First-principles data

Calculations on monoclinic C₁₆H₁₉NO₄ (space group #4) with r²SCAN+rVV10 yield a formation energy per atom of -0.20 eV per atom.
With r²SCAN+rVV10, we obtain for monoclinic La₆GeTe₅ (space group #12) a shear modulus G of 30.4 GPa, a Young's modulus E of 77.8 GPa, a Poisson ratio of 0.28, a theoretical density of 6.41 g cm⁻³, a bulk modulus −V(∂P/∂V) of 59.2 GPa and a universal anisotropy index A^U of 2.6.
Calculations on orthorhombic Y₄Rh₃Zn (space group #47) with r2SCAN yield a formation energy per atom of -0.75 eV per atom.
With r²SCAN+SOC, we obtain for monoclinic Li₂PbSiSe₃S (space group #8) an E_g (r2SCAN+SOC) of 1.46 eV.
With r2SCAN, we obtain for TiCo4Al3 (space group I4/mmm) a real part of the dielectric function at 633 nm of 9.8 and an imaginary relative permittivity (2nk) at 633 nm of 15.
With r2SCAN, we obtain for monoclinic RaLuF₅ (space group #15) an electron effective mass m_e* at 11° to [101̄] of 0.45 m₀, an electron mass parallel to the b-axis of 0.46 m₀ and an electron effective mass m_e* at 5° to [101] of 0.48 m₀.
Calculations on monoclinic La₃YN₄ (space group #13) with r²SCAN shifted to the HSE06 gap yield a long-wavelength refractive index of 3.11, a high-frequency dielectric constant of 9.69, a n at 589 nm of 2.73, a birefringence in the long-wavelength limit of 0.056, a birefringence at a wavelength of 589 nm of 0.094 and an energy at which direct absorption first reaches 1 per micrometre of 0.88 eV.
With r2SCAN, we obtain for rhombohedral SrBi₂ZrO₆ (space group #146) an occupation n_6s per Bi atom of 1.7, a centre of gravity of the occupied Bi 6s states with respect to the top of the valence band of -8.24 eV, an occupation n_6p per Bi atom of 1.4, a centre of gravity of the occupied Bi 6p states with respect to the top of the valence band of -3.49 eV, an occupation n_4d per Zr atom of 1.8 and a centre of gravity of the occupied Zr 4d states with respect to the top of the valence band of -3.03 eV.
Calculations on monoclinic Sc₃Zr₂TiN₆ (space group #12) with r2SCAN yield an occupation n_2p per N atom of 4.2 and a DOS-weighted average of E − E_F over occupied N 2p states of -4.66 eV.
With r2SCAN, we obtain for tetragonal Ba₂GaAl₄Ge₃ (space group #115) an occupation n_5p per Ba atom of 5.9, a DOS-weighted average of E − E_F over occupied Ba 5p states of -14.19 eV, an occupation n_4s per Ga atom of 1.2, a DOS-weighted average of E − E_F over occupied Ga 4s states of -6.29 eV, an occupation n_4p per Ga atom of 2.4 and a DOS-weighted average of E − E_F over occupied Ga 4p states of -3.02 eV.
Calculations on Ba3Mg4Pd4 (space group Immm) with r2SCAN yield an avg. Bader charge (Ba) of 1.12 e, an avg. Bader charge (Mg) of 1.30 e and an avg. Bader charge (Pd) of -2.14 e.
With r2SCAN, we obtain for tetragonal Y₃MgRh₂ (space group #123) an occupation n_4d per Y atom of 2.1, a DOS-weighted average of E − E_F over occupied Y 4d states of -2.10 eV, an occupation n_4d per Rh atom of 8.4 and a DOS-weighted average of E − E_F over occupied Rh 4d states of -2.45 eV.
With r²SCAN+rVV10, we obtain for tetragonal AgAu₂Te₄ (space group #88) a density of states at the Fermi level with spin-orbit coupling of 0.43 per eV per atom.
With r2SCAN, we obtain for tetragonal Co₃Pt₁₂Cu (space group #123) an avg. Bader charge (Co) of 0.79 e, an avg. Bader charge (Pt) of -0.24 e and an avg. Bader charge (Cu) of 0.49 e.
Calculations on orthorhombic PbSe₂ (lead diselenide) (space group #58) with r²SCAN+rVV10 yield a formation energy per atom of -0.34 eV per atom.
Calculations on hexagonal Ba₂RhGa₃ (space group #194) with r2SCAN yield a nearest-neighbour Ga–Ga distance of 2.61 Å, a NN Rh–Ga separation of 2.66 Å and a NN Ba–Ga separation of 3.31 Å.